DFT results

Within r²SCAN+D3(BJ), AgSe2O5 [C2/c, #15] ((001) plane strained biaxially by -1.5%) is found to have an atomic volume of 15 Å³ per atom.
Within r2SCAN, Ba2UCrO6 [Fm-3m, #225] is found to have a compression modulus of 152 GPa.